crystal	functional	remark	result
Mo(110) with adsorbed Si(CH₃)₂(N(CH₃)₂)	optB88-vdW//rev-vdW-DF2	the same calculation in rev-vdW-DF2 missed its lab check	formation energy (against CH4(g), NH3(g), SiH4(g) and H2(g)) -0.09 eV
Ru(PF₂)(PF₃)₂ on Ru(0001)	r2SCAN+rVV10//rev-vdW-DF2	the same calculation in rev-vdW-DF2 missed its lab check	formation energy (against Ru(s), HF(g), PH3(g) and H2(g)) -8.55 eV